H interstitial in amorphous InGaZnO$_4$ (cooling rate 270 K/ps) (number of atoms: 168, sample index: 6) was studied in r2SCAN + transition-state theory (remark: a learned potential made the glass; the activation energy is too high, to judge by measurements), where its diffusion activation energy of the defect (charge state +1, 100–400 °C) equals 1.27 eV and its log10 of the pre-exponential factor of the diffusion coefficient in cm²/s, q = +1, from 100 to 400 °C equals -2.0.

oxygen vacancy in amorphous Ga–Zn–O (Ga:Zn = 1:1) (number of atoms: 162, sample index: 3) was studied in DD-PBE0 + transition-state theory with r2SCAN prefactors (remark: a learned potential made the glass; not checked against measurements), where its diffusion activation energy of the defect (charge state +2, 100–400 °C) equals 1.66 eV and its log10 of the pre-exponential factor of the diffusion coefficient in cm²/s, q = +2, from 100 to 400 °C equals 0.2.

H at an interstitial site in amorphous In-Ga-Zn oxide (In:Ga:Zn = 10:1:1 at. ratio) (number of atoms: 177, sample index: 1) was studied in HSE06 (relaxed in HSE06) + transition-state theory with r2SCAN prefactors (remark: a learned potential made the glass; the activation energy is too high, to judge by measurements), where its diffusion activation energy of the defect (charge state +1, 100–400 °C) equals 1.71 eV and its log10 of the pre-exponential factor of the diffusion coefficient in cm²/s, q = +1, from 100 to 400 °C equals -0.5.

oxygen vacancy in amorphous In–Ga–O (In:Ga = 2:1) (number of atoms: 180, sample index: 4) was studied in HISS + transition-state theory with r2SCAN prefactors (remark: a learned potential made the glass; not checked against measurements; the highest saddle's energy is only estimated), where its diffusion activation energy of the defect (charge state +2, 100–400 °C) equals 1.76 eV and its log10 of the pre-exponential factor of the diffusion coefficient in cm²/s, q = +2, from 100 to 400 °C equals -0.7.

Within HSE06 + transition-state theory with r2SCAN prefactors, an O vacancy in amorphous In-Ga-Zn oxide (In:Ga:Zn = 1:3:6) (mean over samples) (remark: a learned potential made the glass; not checked against measurements) is found to have a diffusion activation energy of the defect (charge state +2, 100–400 °C) of 1.50 eV.

Within r2SCAN + transition-state theory, an O vacancy in amorphous In-Ga-Zn oxide (In:Ga:Zn = 3:1:1) (168-atom sample no. 7) (remark: a learned potential made the glass; not checked against measurements; corrected for the glass's own relaxation) is found to have a diffusion activation energy of the defect (charge state +2, 100–400 °C) of 0.79 eV and a log10 of the pre-exponential factor of the diffusion coefficient in cm²/s, q = +2, from 100 to 400 °C of -2.0.

a-In$_2$O$_3$:H_i (number of atoms: 180, sample index: 5) was studied in r2SCAN + transition-state theory (remark: a learned potential made the glass; the activation energy is too high, to judge by measurements), where its diffusion activation energy of the defect (charge state +1, 100–400 °C) equals 1.24 eV and its log10 of the pre-exponential factor of the diffusion coefficient in cm²/s, q = +1, from 100 to 400 °C equals -1.2.

Within r2SCAN + transition-state theory, an O vacancy in amorphous In-Ga-Zn oxide (In:Ga:Zn = 3:2:1) (174-atom sample no. 5) (remark: a learned potential made the glass; not checked against measurements) is found to have a diffusion activation energy of the defect (charge state +2, 100–400 °C) of 1.17 eV and a log10 of the pre-exponential factor of the diffusion coefficient in cm²/s, q = +2, from 100 to 400 °C of -2.1.

oxygen vacancy in amorphous Ga–Zn–O (Ga:Zn = 5:1) (number of atoms: 174, sample index: 8) was studied in DD-PBE0 + transition-state theory with r2SCAN prefactors (remark: a learned potential made the glass; not checked against measurements), where its diffusion activation energy of the defect (charge state +2, 100–400 °C) equals 1.85 eV and its log10 of the pre-exponential factor of the diffusion coefficient in cm²/s, q = +2, from 100 to 400 °C equals -1.4.

oxygen vacancy in amorphous In–Ga–O (In:Ga = 1:1) (number of atoms: 180, sample index: 8) was studied in HSE06 + transition-state theory with r2SCAN prefactors (remark: a learned potential made the glass; not checked against measurements), where its diffusion activation energy of the defect (charge state +2, 100–400 °C) equals 1.67 eV and its log10 of the pre-exponential factor of the diffusion coefficient in cm²/s, q = +2, from 100 to 400 °C equals -1.0.

interstitial H in amorphous In-Ga-Zn oxide (In:Ga:Zn = 4:2:3) (168-atom sample no. 6) was studied in HSE06 + transition-state theory with r2SCAN prefactors (remark: a learned potential made the glass; the activation energy is too high, to judge by measurements), where its diffusion activation energy of the defect (charge state +1, 100–400 °C) equals 1.18 eV and its log10 of the pre-exponential factor of the diffusion coefficient in cm²/s, q = +1, from 100 to 400 °C equals -1.2.

Within HISS + transition-state theory with r2SCAN prefactors, interstitial H in amorphous Ga2O3 (180-atom sample no. 3) (remark: a learned potential made the glass; the activation energy is too high, to judge by measurements) is found to have a diffusion activation energy of the defect (charge state +1, 100–400 °C) of 1.37 eV and a log10 of the pre-exponential factor of the diffusion coefficient in cm²/s, q = +1, from 100 to 400 °C of -1.4.

H interstitial in an amorphous In-Ga mixed oxide (In:Ga = 3:1 by moles of metal) (number of atoms: 180, sample index: 7) was studied in r2SCAN + transition-state theory (remark: a learned potential made the glass; the activation energy is too high, to judge by measurements), where its diffusion activation energy of the defect (charge state +1, 100–400 °C) equals 1.11 eV and its log10 of the pre-exponential factor of the diffusion coefficient in cm²/s, q = +1, from 100 to 400 °C equals -1.3.

Within HSE06 (relaxed in HSE06) + transition-state theory with r2SCAN prefactors, H interstitial in an amorphous Ga-Zn mixed oxide (Ga:Zn = 1:5 by moles of metal) (number of atoms: 150, sample index: 7) (remark: a learned potential made the glass; the activation energy is too high, to judge by measurements) is found to have a diffusion activation energy of the defect (charge state +1, 100–400 °C) of 1.35 eV and a log10 of the pre-exponential factor of the diffusion coefficient in cm²/s, q = +1, from 100 to 400 °C of -1.0.

Within r2SCAN + transition-state theory, oxygen vacancy in amorphous In–Zn–O (In:Zn = 5:1) (number of atoms: 174, sample index: 6) (remark: a learned potential made the glass; not checked against measurements) is found to have a diffusion activation energy of the defect (charge state +2, 100–400 °C) of 1.26 eV and a log10 of the pre-exponential factor of the diffusion coefficient in cm²/s, q = +2, from 100 to 400 °C of -0.8.

H interstitial in an amorphous In-Ga mixed oxide (In:Ga = 1:2 by moles of metal) (number of atoms: 180, sample index: 8) was studied in DD-PBE0 + transition-state theory with r2SCAN prefactors (remark: a learned potential made the glass; the activation energy is too high, to judge by measurements), where its diffusion activation energy of the defect (charge state +1, 100–400 °C) equals 1.72 eV and its log10 of the pre-exponential factor of the diffusion coefficient in cm²/s, q = +1, from 100 to 400 °C equals -0.7.